Calculated properties

[r2SCAN] Y2Au8Ga [Immm]: 4d orbital population per Y atom (occupied states) = 2.2, barycentre of the filled part of the Y 4d band referenced to the Fermi energy = -3.22 eV, 5d orbital population per Au atom (occupied states) = 9.7, barycentre of the filled part of the Au 5d band referenced to the Fermi energy = -4.72 eV, 4s orbital population per Ga atom (occupied states) = 1.4, barycentre of the filled part of the Ga 4s band referenced to the Fermi energy = -7.07 eV
[r2SCAN] Y3Ni3Zn [Cmcm]: imaginary part of the interband dielectric function at 3 eV = 13, imaginary part of the interband dielectric function at 5 eV = 4.8
[r2SCAN shifted to the HSE06 gap] Ta2FeRuAs2 [Pm]: static refractive index n(0) = 4.13, high-frequency dielectric constant ε_∞ = 17.1, refractive index at a wavelength of 589 nm = 4.96, long-wavelength birefringence = 0.024, birefringence at a wavelength of 589 nm = 0.023, E_onset (direct absorption, α = 1/μm) = 2.24 eV
[r2SCAN] MgCdP2O7 [C2]: volume per atom = 11 A^3/atom
[r2SCAN] ScMn6Ge6 [Immm]: Drude plasma energy ħΩ_p = 3.00 eV, RMS Fermi velocity = 3.49 ×10⁵ m/s, λ × ρ_0 = 21.9 ×10⁻¹⁶ Ω m², minimum plasma frequency = 2.51 eV, largest intraband plasma frequency = 3.80 eV, product of resistivity and electron mean free path along the most favourable axis = 15.9 ×10⁻¹⁶ Ω m²
[r2SCAN] RbMn(CN)3 [P21/c]: effective valence band density of states (300 K) = 4.9e+19 cm⁻³, VB1–VB2 splitting in the spin channel of the VBM = 0.05 eV, energy offset to the valence-band maximum of the other spin channel = 0.73 eV
[r2SCAN] TiOsP [P-62m]: Fermi-level DOS projected onto Ti 3d orbitals (per eV per Ti atom) = 1.37, Fermi-level DOS projected onto Os 5d orbitals (per eV per Os atom) = 0.68, Fermi-level DOS projected onto P 3p orbitals (per eV per P atom) = 0.17
[r2SCAN] Li7NbN4 [P42/nmc]: electron band mass = 0.92 m0
[r2SCAN] Ca4Co2NiC5 [C2/m] (remark: metallic, and in good metals electrons carry most of the heat): Pugh's ductility index (B/G) = 2.39, P-wave velocity V_P = 6.16 km/s, transverse elastic wave velocity v_t = 3.19 km/s, average sound velocity = 3.58 km/s, Debye temperature θ_D = 427 K, minimum lattice thermal conductivity = 1.1 W/(m K)
[r2SCAN] CuZr6N4 [Cmcm]: width of the hyperbolic region = 0.00 eV, absorptive part ε_2 of the interband dielectric function averaged from 800 to 2500 nm = 37
[r2SCAN+U] La8CoMn7O24 [Pm-3m]: ΔH_f = -2.9 eV/atom
[r2SCAN] CoCuSb2 [P-3m1]: 3d orbital population per Co atom (occupied states) = 8.1, barycentre of the filled part of the Co 3d band referenced to the Fermi energy = -1.65 eV, 3d orbital population per Cu atom (occupied states) = 9.7, barycentre of the filled part of the Cu 3d band referenced to the Fermi energy = -3.44 eV, 5s orbital population per Sb atom (occupied states) = 1.7, barycentre of the filled part of the Sb 5s band referenced to the Fermi energy = -9.75 eV
[r2SCAN shifted to the HSE06 gap + SOC] Zn2AsAt [I-42d]: n(E ⊥ c) at 589 nm = 3.18, refractive index along the c axis at 589 nm = 3.16
[r2SCAN+rVV10] AgSbTe [C2/m]: K_0 = 52 GPa
[r2SCAN+rVV10] Cs2IrBr4Cl2 [I4/mmm]: spontaneous magnetization = 0.041 T, spin polarization at E_F = -100 %
[r2SCAN] TlAsF6 [R-3]: average QTAIM atomic volume of Tl = 28.9 Å3, average QTAIM atomic volume of As = 5.0 Å3, average QTAIM atomic volume of F = 14.5 Å3
[r2SCAN] SrMg4Ge2 [P42/mnm]: 4s orbital population per Ge atom (occupied states) = 1.8, barycentre of the filled part of the Ge 4s band referenced to the Fermi energy = -8.52 eV, 4p orbital population per Ge atom (occupied states) = 4.4, barycentre of the filled part of the Ge 4p band referenced to the Fermi energy = -2.37 eV
[r2SCAN] BaTa2As2 [I4/mmm]: nearest-neighbour bond length d(Ta–As) = 2.66 angstrom, nearest-neighbour bond length d(Ba–As) = 3.40 angstrom
[r2SCAN+rVV10] InSn2Se3 [Immm]: C44 = 13.4 GPa, C55 = 48.8 GPa, C66 = 14.2 GPa
[r2SCAN] PtSiS [P213]: nearest-neighbour bond length d(Si–S) = 2.21 angstrom, nearest-neighbour bond length d(Pt–Si) = 2.39 angstrom
[r2SCAN] MgNb2Pd9 [P4/mmm] (remark: metallic, and in good metals electrons carry most of the heat): Pugh's ductility index (B/G) = 2.17, P-wave velocity V_P = 5.29 km/s, transverse elastic wave velocity v_t = 2.83 km/s, average sound velocity = 3.16 km/s, Debye temperature θ_D = 379 K, minimum lattice thermal conductivity = 0.99 W/(m K)
[r2SCAN] Ag3PdF7 [Cm]: electron DOS mass m_de = 4.8 m0, effective density of states at the conduction band edge at 300 K = 2.7e+20 cm⁻³, splitting between the lowest and second-lowest conduction bands = 0.17 eV, hole eff. mass = 5.2 m0, m_dh* = 9.5 m0, effective valence band density of states (300 K) = 7.3e+20 cm⁻³
[r2SCAN+rVV10] Bi2Cu2ScO4Se2 [I4/mmm]: mean Bader charge on bismuth atoms = 1.81 e, mean Bader charge on copper atoms = 0.41 e, mean Bader charge on scandium atoms = 2.17 e, mean Bader charge on oxygen atoms = -1.29 e, mean Bader charge on selenium atoms = -0.74 e
[r2SCAN+rVV10] Ta2RhSe6 [C2/m]: R at λ = 450 nm = 36 %, R at λ = 550 nm = 35 %, R at λ = 633 nm = 35 %, R at λ = 650 nm = 36 %